Within PBEsol, the (010) surface of HfTa2Nb2C5 [Cm] (4.5 Å film) is found to have a mean nearest-neighbour (NN) spacing of 2.146 angstrom, a vertical distance between the film's topmost and bottommost nuclei of 2.297 angstrom and a shortest nearest-neighbor distance of 2.107 angstrom. Within MACE-MPA-0 (machine-learned potential), Bi4ClO4P [C2/m] is found to have a Voigt–Reuss–Hill shear modulus of 22.38 GPa and a Hill Young's modulus E_H of 57.33 GPa. Within PBEsol, the ordered chalcopyrite P2SnZn (110) surface (7.9-Å-thick slab) is found to have a calculated direct band gap of 1.111 eV. In the lab, bulk P2SnZn (chalcopyrite, I-42d) shows a band gap of 1.45 eV. Ca2MnO6Ti [P4/mmm] was studied in WC (remark: doubtful: it includes the strain energy of another functional's geometry), where its formation enthalpy equals -2.74 eV/atom.